Computed values

Q: What does r²SCAN+rVV10 give for Rb2CrSe2 (Ibam)?
A: The magnetic moment per atom is 0.00 μ_B/atom.

Task: estimate the r²SCAN result for LiTaOF₄ (C2).
Answer: D_calc 4.97 g/cm³, decomposition energy ΔEd (compound minus competing phases) 15 meV atom⁻¹ and atomization energy per atom 5.65 eV atom⁻¹

Q: What does phonons alone in PBEsol, at 300 K give for NaRh2Si2 (I4/mmm)?
A: The electron MFP at 300 K is 9.1 nm.

Task: estimate the r²SCAN+rVV10 result for AgScS₂ (P3̄m1).
Answer: computed E_gap 1.42 eV

Q: What does r²SCAN give for RbNaSiO₃ (P2₁)?
A: The static dielectric constant κ is 6.7.

Task: estimate the r²SCAN+rVV10 with independent particles and r²SCAN+rVV10's gap, at long wavelengths result for Cd2ZnTe3 (Cmc21).
Answer: independent-particle birefringence Δn in the long-wavelength limit 0.012 and static refractive index in the independent-particle approximation 2.78

Task: estimate the GGA-PBEsol result for Hf₂Si (dihafnium silicide) (I4/mcm).
Answer: Allen–Dynes logarithmic average frequency 16.3 meV and product λ⟨ω²⟩ of EPC constant and mean square phonon frequency 102 meV²

Q: What does r²SCAN+D4 give for 1T-SiTe2 (P-3m1)?
A: The net transport spin polarization along the majority-spin direction is 0.0 %, the r.m.s. velocity on the Fermi surface is 4.79 10⁵ m/s, the smallest principal plasma frequency is 1.55 eV, the maximum plasma frequency over all directions is 3.98 eV, the product of bulk resistivity and electron mean free path is 23.7 10⁻¹⁶ Ω m² and the product of bulk resistivity and mean free path along the most favourable axis is 17.1 10⁻¹⁶ Ω m².